Simulation summary

r2SCAN meta-GGA gives C3Er2Mo2 [C2/m] an ε″ (interband, 0.5 eV) of 34, an ε″ (interband, 0.75 eV) of 34, an ε″ (interband, 1 eV) of 25, an ε″ (interband, 1.25 eV) of 24, an ε″ (interband, 1.5 eV) of 18 and an ε″ (interband, 2 eV) of 14.

r2SCAN meta-GGA gives Ba2SrMg3 [P4/mmm] an ε″ (interband, 0.5 eV) of 61, an ε″ (interband, 0.75 eV) of 36, an ε″ (interband, 1 eV) of 15, an ε″ (interband, 1.25 eV) of 9.1, an ε″ (interband, 1.5 eV) of 10 and an ε″ (interband, 2 eV) of 12.

r2SCAN meta-GGA predicts that Lu3NiRh2 [P4/mmm] has an ε″ (interband, 3 eV) of 7.4 and an ε″ (interband, 5 eV) of 9.9.

r2SCAN meta-GGA predicts that PtV8 [I4/mmm] has an ε″ (interband, 3 eV) of 25 and an ε″ (interband, 5 eV) of 8.8.

r2SCAN meta-GGA predicts that LaMg15 [P-6m2] has an ε″ (interband, 0.5 eV) of 161, an ε″ (interband, 0.75 eV) of 119, an ε″ (interband, 1 eV) of 76, an ε″ (interband, 1.25 eV) of 47, an ε″ (interband, 1.5 eV) of 32 and an ε″ (interband, 2 eV) of 15.

r2SCAN meta-GGA gives B6VY2 [P6/mmm] an ε″ (interband, 3 eV) of 11 and an ε″ (interband, 5 eV) of 9.6.

r2SCAN meta-GGA gives Sc2PtSi3 [Fmmm] an ε″ (interband, 3 eV) of 15 and an ε″ (interband, 5 eV) of 10.

r2SCAN meta-GGA gives AgNi4Y [F-43m] an ε″ (interband, 0.5 eV) of 83, an ε″ (interband, 0.75 eV) of 54, an ε″ (interband, 1 eV) of 48, an ε″ (interband, 1.25 eV) of 37, an ε″ (interband, 1.5 eV) of 34 and an ε″ (interband, 2 eV) of 22.

r2SCAN meta-GGA predicts that In2Ir3Zr2 [R-3m] has an ε″ (interband, 3 eV) of 14 and an ε″ (interband, 5 eV) of 14.

r2SCAN meta-GGA predicts that CuAu6Ga2 [C2/m] has an ε″ (interband, 0.5 eV) of 102, an ε″ (interband, 0.75 eV) of 54, an ε″ (interband, 1 eV) of 31, an ε″ (interband, 1.25 eV) of 22, an ε″ (interband, 1.5 eV) of 17 and an ε″ (interband, 2 eV) of 12.

r2SCAN meta-GGA gives In2Sr [P6_3/mmc] an ε″ (interband, 0.5 eV) of 5.1, an ε″ (interband, 0.75 eV) of 7.2, an ε″ (interband, 1 eV) of 17, an ε″ (interband, 1.25 eV) of 22, an ε″ (interband, 1.5 eV) of 28 and an ε″ (interband, 2 eV) of 43.

r2SCAN meta-GGA gives AlGaIr [Pnma] an ε″ (interband, 0.5 eV) of 5.2, an ε″ (interband, 0.75 eV) of 5.4, an ε″ (interband, 1 eV) of 7.3, an ε″ (interband, 1.25 eV) of 7.8, an ε″ (interband, 1.5 eV) of 8.4 and an ε″ (interband, 2 eV) of 11.